formula, symmetry, system, method, remark, result
CrAs, P63/mmc, (20-21) surface, DFT (r2SCAN), -, surface energy 1.47 J/m²
HgGaS2Cl, P21, -, r2SCAN+rVV10, -, computed least direct gap 1.59 eV
RbSrAuTe, P4/mmm, -, DFT (r2SCAN), -, net magnetic moment 0.00 μB per atom
CuHf4Ge4Se12, R3m, -, r2SCAN+D4, -, net magnetic moment 0.00 μB per atom
Ca3ZnC, Pm-3m, -, DFT (r2SCAN), -, shear modulus 28 GPa; Young's modulus 69 GPa
CaHgSn2N2, P-3m1, -, r2SCAN+rVV10, -, formation energy -0.37 eV per atom
Li5RhPd4In6(111), F-43m, -, DFT (r2SCAN), "on the Li3Rh side of (111), next to Rh", barrier to splitting gaseous CH4 in r2SCAN 0.82 eV; barrier to splitting adsorbed CH4 in r2SCAN 0.93 eV; transition-state energy for splitting CH4 in r2SCAN 0.82 eV; energy of CH4's fragments side by side in r2SCAN 0.59 eV
MgZr8Al2Pb3SnN4, Pmn21, -, DFT (r2SCAN), -, formation energy -0.98 eV per atom
Rb4Ni11O24, P-1, -, r2SCAN+U, -, bulk modulus 67 GPa
HgSn10As30, R-3m, -, r2SCAN+rVV10, with most of the surface rearranged, mean surface energy of the equilibrium shape 0.41 J/m²; share of the equilibrium shape on its main form of face 47 %; flatness of the equilibrium shape 2.23; elongation of the equilibrium shape 1; sphericity of the equilibrium shape 0.81; formation energy of a 5 nm particle 0.064 eV per atom
Rb2Ti2O5, C2/m, -, r2SCAN+U, -, formation energy -2.89 eV per atom
Sc16Ge11Te, P-4, single tellurium impurity atom, DFT (r2SCAN), -, heat of solution of the dopant -1.20 eV; heat of solution of the dopant at saturation 0.88 eV; change of volume by one atom of the dopant 7.3 Å³